Within a fit to the RPA's screening (on r²SCAN's bands), tellurium(VI) oxide (TeO3) [Im-3, No. 204] is found to have a screening parameter μ of 1.39 Å⁻¹.
Within a fit to the RPA's screening (on r²SCAN's bands), GaAl3N4 [P-43m] is found to have a screening parameter μ of 1.40 Å⁻¹.